formula & space group & functional & remark & energy of formation [eV per atom] \\
\hline
LaSi$_3$ & Pmmn, orthorhombic & HSE06 & - & -0.3 \\
SrAgSn3 & I4mm & GGA-PBEsol & - & -0.4 \\
Ta5Ni2 & I4/mmm & SevenNet-0 (machine-learned potential) & - & -0.2 \\
AgAuCuNbTe4 & P222 & GGA-PBEsol & - & -0.2 \\
AgInS$_2$ & R$\bar{3}$m, rhombohedral & vdW-DF2 & - & -0.5 \\
ZrTi$_2$NbN$_4$ & R3m, rhombohedral & GGA-PBEsol & - & -1.7 \\
Sc$_3$ZnIn$_3$Si$_2$ & P$\bar{6}$2m, hexagonal & AM05 & - & -0.4 \\
CsRbOsO$_4$ & I$\bar{4}$, tetragonal & SCAN+rVV10 & - & -1.5 \\
Zr$_2$Pt$_2$GePb & R3m, rhombohedral & GGA-PBEsol & - & -0.9 \\
VHfCN & I4$_1$md, tetragonal & rSCAN & doubtful: it includes the strain energy of another functional's geometry & -1.2 \\
MnNiPtAl & F$\bar{4}$3m, cubic & r²SCAN & - & -0.7 \\
SrWF$_6$ & P312, trigonal & r²SCAN & - & -3.1 \\
HgP$_2$ & P6$_3$/mmc, hexagonal & r²SCAN & doubtful: it relaxed to a cell whose proportions differ from the given one's by over 8% & 0.0 \\
As$_2$S$_2$Se & R$\bar{3}$m, rhombohedral & PET-OMat-S+D3(BJ) (machine-learned potential) & - & -0.1 \\
MnGaAl & P42/mmc & GGA-PBEsol & - & -0.2 \\
PdAl$_2$ & P$\bar{6}$2m, hexagonal & MACE-MPA-0 (machine-learned potential) & - & -0.6 \\
Al$_2$P & P$\bar{3}$m1, trigonal & GGA-PBEsol & - & 0.1 \\
MnSnF$_6$ & Fm$\bar{3}$m, cubic & HSE06 & not the ground state & -2.8 \\
CdHg2S2Se & C2 & PET-OMat-S+D3(BJ) (machine-learned potential) & - & -0.3 \\
AlNbO$_4$ & F$\bar{4}$3m, cubic & r²SCAN & - & -3.0 \\
BeZnI$_3$Br & P1, triclinic & MACE-MPA-0+D3(BJ) (machine-learned potential) & - & -0.9 \\
AgScSnO$_4$ & I$\bar{4}$, tetragonal & SevenNet-0 (machine-learned potential) & - & -1.8 \\
La3Zn2Sn & P4/mmm & HSE06 & doubtful: it includes the strain energy of another functional's geometry & -0.5 \\
MnNi$_2$ & Fd$\bar{3}$m, cubic & PET-OMat-S (machine-learned potential) & not the ground state & 0.0 \\